First-principles data

LAK on r2SCAN geometries predicts that an In atom (with a share of the trapped electrons; neighbours O at 2.14, 2.21 and 2.30 Å; nearest metal Zn at 2.83 Å; 2.73 Å from the defect) at interstitial H (charge -1; as a hydroxyl; nearest metals Zn at 2.5 Å, Zn at 2.5 Å, Zn at 2.6 Å, In at 2.7 Å and In at 2.7 Å) in amorphous oxide with a metal composition of In:Ga:Zn = 2:1:3 (remark: such values missed their lab check, which had only other elements; a learned potential made the glass; metals trap two of the electrons, and in HSE06 such forms are almost never as stable as charge +1; includes a lasting rearrangement of the glass) has a ¹¹⁵In C_Q of -388 MHz and a quadrupolar asymmetry parameter η_Q of 0.20. r2SCAN with semicore states gives an In atom (bonded to 5 O at 2.03 to 2.45 Å) in amorphous In-Ga-Zn oxide (In:Ga:Zn = 1:1:2) (defect-free, quenched sample 6) (remark: such values missed their lab check, which had only other elements; a learned potential made the glass) a ¹¹⁵In C_Q of -269 MHz. LAK on r2SCAN geometries predicts that an In atom (bonded to 5 O; to 6 O without the defect; 2.29 Å from the defect) at an O vacancy holding one H (charge -1; as H on metal; the missing O was bonded to 3 In and 1 Ga; nearest metals Ga at 1.6 Å, In at 1.7 Å, In at 2.3 Å, In at 2.5 Å and Ga at 3.7 Å) in amorphous oxide with a metal composition of In:Ga:Zn = 3:2:1 (remark: such values missed their lab check, which had only other elements; a learned potential made the glass; it may ionize in a larger cell; metals trap two of the electrons, and in HSE06 such forms are almost never as stable as charge +1) has a ¹¹⁵In C_Q of -210 MHz. r2SCAN with semicore states gives an In atom (bonded to 5 O at 2.06 to 2.19 Å) in reduced-density amorphous InGaZnO4 (ρ = 5.53 g cm⁻³) (quenched sample no. 8, free of defects) (remark: such values missed their lab check, which had only other elements; a learned potential made the glass) a ¹¹⁵In C_Q of 229 MHz. LAK on r2SCAN geometries predicts that an In atom (bonded to 5 O; 2.89 Å from the defect) at interstitial H (charge +1; as a hydroxyl; nearest metals Zn at 2.3 Å, In at 2.6 Å, In at 2.7 Å, In at 2.8 Å and In at 2.9 Å) in amorphous oxide with a metal composition of In:Ga:Zn = 5:1:3 (remark: such values missed their lab check, which had only other elements; a learned potential made the glass) has a ¹¹⁵In C_Q of -189 MHz. LAK on r2SCAN geometries gives an In atom (bonded to 6 O at 2.04 to 2.42 Å) in amorphous In-Ga oxide (In:Ga = 3:1) (defect-free, quenched sample 3) (remark: such values missed their lab check, which had only other elements; a learned potential made the glass) a ¹¹⁵In C_Q of -278 MHz. LAK on r2SCAN geometries predicts that an In atom (bonded to 6 O; 3.46 Å from the defect) at an O vacancy holding one H (charge -1; as H on metal; the missing O was bonded to 2 In and 2 Zn; nearest metals Ga at 1.6 Å, In at 1.6 Å, Zn at 2.1 Å, Ga at 3.2 Å and Zn at 3.4 Å) in amorphous In-Ga-Zn oxide (In:Ga:Zn = 3:1:1) (remark: such values missed their lab check, which had only other elements; a learned potential made the glass; it may ionize in a larger cell; metals trap two of the electrons, and in HSE06 such forms are almost never as stable as charge +1) has a ¹¹⁵In C_Q of -237 MHz. LAK on r2SCAN geometries gives an In atom (with a share of the trapped electrons; neighbours O at 2.10, 2.11, 2.16 and 2.29 Å; nearest metal In at 3.20 Å; 2.28 Å from the defect) at an O vacancy (charge 0; the missing O was bonded to 3 In; nearest metals In at 1.8 Å, In at 2.3 Å, In at 2.3 Å, In at 3.1 Å and In at 3.6 Å) in amorphous oxide with a metal composition of In:Ga:Zn = 10:1:1 (remark: such values missed their lab check, which had only other elements; a learned potential made the glass; it may ionize in a larger cell) a ¹¹⁵In C_Q of -253 MHz and a quadrupolar asymmetry parameter η_Q of 0.18. LAK on r2SCAN geometries gives an In atom (bonded to 6 O; 3.50 Å from the defect) at an O vacancy (charge +2; the missing O was bonded to 3 In and 1 Zn; nearest metals In at 2.1 Å, Zn at 2.5 Å, In at 2.6 Å, In at 2.6 Å and In at 3.5 Å) in amorphous In-Zn-O with In:Zn = 1:1 (remark: such values missed their lab check, which had only other elements; a learned potential made the glass; includes a lasting rearrangement of the glass) a ¹¹⁵In C_Q of -210 MHz. r2SCAN with semicore states predicts that an In atom (bonded to 5 O at 2.04 to 2.29 Å) in amorphous oxide with a metal composition of In:Ga:Zn = 4:1:1 (quenched sample no. 4, free of defects) (remark: such values missed their lab check, which had only other elements; a learned potential made the glass; the sign means little, as η is near 1) has a ¹¹⁵In C_Q of 166 MHz. r²SCAN gives an In atom (bonded to 5 O at 2.08 to 2.23 Å) (the higher in coupling of 2 such) in amorphous In-Ga-Zn oxide (In:Ga:Zn = 3:1:2) (defect-free, quenched sample 1) (remark: such values missed their lab check, which had only other elements; a learned potential made the glass) a ¹¹⁵In C_Q of 254 MHz and a quadrupolar asymmetry parameter η_Q of 0.64. LAK on r2SCAN geometries gives an In atom (bonded to 5 O; 3.81 Å from the defect) at an O vacancy (charge 0; the missing O was bonded to 2 In and 2 Zn; nearest metals In at 1.8 Å, In at 2.2 Å, Zn at 2.4 Å, Zn at 3.0 Å and Zn at 3.4 Å) in amorphous oxide with a metal composition of In:Ga:Zn = 1:1:4 (remark: such values missed their lab check, which had only other elements; a learned potential made the glass; it may ionize in a larger cell) a ¹¹⁵In C_Q of -185 MHz. HSE06 on r2SCAN geometries gives an In atom (bonded to 5 O; 3.91 Å from the defect) at an O vacancy holding two H (charge +2; as one H on metal and a hydroxyl; the missing O was bonded to 4 In; nearest metals In at 2.0 Å, In at 2.1 Å, In at 2.7 Å, In at 2.8 Å and In at 3.8 Å) in In2O3 in the amorphous state (remark: such values missed their lab check, which had only other elements; a learned potential made the glass) a ¹¹⁵In C_Q of 281 MHz. HSE06 on r2SCAN geometries gives an In atom (bonded to 6 O; 2.72 Å from the defect) at interstitial H (charge -1; as a hydroxyl; nearest metals Zn at 2.3 Å, Zn at 2.5 Å, Zn at 2.6 Å, In at 2.7 Å and Zn at 3.0 Å) in amorphous In-Zn-O with In:Zn = 1:3 (remark: such values missed their lab check, which had only other elements; a learned potential made the glass; it may ionize in a larger cell; metals trap two of the electrons, and in HSE06 such forms are almost never as stable as charge +1) a ¹¹⁵In C_Q of 141 MHz. HSE06 on r2SCAN geometries gives an In atom (with a share of the trapped electrons; neighbours O at 2.04, 2.06, 2.08 and 2.13 Å; nearest metal In at 3.02 Å; 2.73 Å from the defect) at an O vacancy (charge 0; the missing O was bonded to 3 In and 1 Zn; nearest metals In at 1.8 Å, Zn at 2.4 Å, In at 2.6 Å, In at 2.7 Å and In at 3.0 Å) in amorphous In-Zn-O with In:Zn = 5:1 (remark: such values missed their lab check, which had only other elements; a learned potential made the glass; it may ionize in a larger cell; the sign means little, as η is near 1) a ¹¹⁵In C_Q of 360 MHz and a quadrupolar asymmetry parameter η_Q of 0.90. r2SCAN with semicore states gives an In atom (bonded to 5 O at 2.05 to 2.29 Å) in amorphous In-Ga-Zn oxide (In:Ga:Zn = 2:1:1) (defect-free, quenched sample 6) (remark: such values missed their lab check, which had only other elements; a learned potential made the glass; the sign means little, as η is near 1) a ¹¹⁵In C_Q of 265 MHz. LAK on r2SCAN geometries gives an In atom (bonded to 5 O at 2.04 to 2.40 Å) in amorphous oxide with a metal composition of In:Ga:Zn = 4:2:3 (quenched sample no. 4, free of defects) (remark: such values missed their lab check, which had only other elements; a learned potential made the glass) a ¹¹⁵In C_Q of 265 MHz. r2SCAN with semicore states gives an In atom (bonded to 4 O at 2.02 to 2.12 Å) in amorphous In-Ga-Zn oxide (In:Ga:Zn = 2:2:1) (defect-free, quenched sample 4) (remark: such values missed their lab check, which had only other elements; a learned potential made the glass) a ¹¹⁵In C_Q of 264 MHz. r²SCAN predicts that an In atom (bonded to 5 O; to 6 O without the defect; 3.87 Å from the defect) at interstitial H (charge -1; as H on metal; nearest metals Zn at 1.6 Å, In at 1.9 Å, Ga at 2.8 Å, In at 2.9 Å and In at 2.9 Å) in amorphous oxide with a metal composition of In:Ga:Zn = 1:2:1 (remark: such values missed their lab check, which had only other elements; a learned potential made the glass; usually not the lowest form at this charge) has a ¹¹⁵In C_Q of -353 MHz and a quadrupolar asymmetry parameter η_Q of 0.86. r²SCAN gives an In atom (bonded to 6 O; 3.46 Å from the defect) at interstitial H (charge +1; as a hydroxyl; nearest metals Ga at 2.6 Å, In at 2.6 Å, Ga at 2.7 Å, In at 2.8 Å and In at 3.0 Å) in amorphous oxide with a metal composition of In:Ga:Zn = 2:3:1 (remark: such values missed their lab check, which had only other elements; a learned potential made the glass; the sign means little, as η is near 1) a ¹¹⁵In C_Q of -209 MHz and a quadrupolar asymmetry parameter η_Q of 0.95. r²SCAN predicts that an In atom (bonded to 6 O; 3.86 Å from the defect) at an O vacancy holding one H (charge +1; as H on metal; the missing O was bonded to 2 In and 1 Ga; nearest metals In at 1.9 Å, In at 2.1 Å, Ga at 2.6 Å, Ga at 3.1 Å and Ga at 3.3 Å) in amorphous In-Ga-O with In:Ga = 2:1 (remark: such values missed their lab check, which had only other elements; a learned potential made the glass; the sign means little, as η is near 1) has a ¹¹⁵In C_Q of -78 MHz and a quadrupolar asymmetry parameter η_Q of 0.91.